{"compound": "orthorhombic In3GeO6", "space_group": "Cmc21", "method": "r2SCAN with spin–orbit coupling", "remark": "The undoped crystal's own electrons and holes change the coefficient by 10 μV/K or more up to 10²¹ per cm³ at 300 K, up to 10²¹ at 600 K and up to 10²¹ at 900 K, and the second set's often at heavier doping and lower temperature too. Those values, of which some even have their sign reversed, hang on the overlap, and on giving electrons and holes the same relaxation time. r2SCAN can close a real gap. HSE06 gives these bands no gap", "undoped conductivity over relaxation time (300 K) [×10¹⁸ per Ω m s]": 190, "undoped conductivity over relaxation time (600 K) [×10¹⁸ per Ω m s]": 190, "undoped conductivity over relaxation time (900 K) [×10¹⁸ per Ω m s]": 190}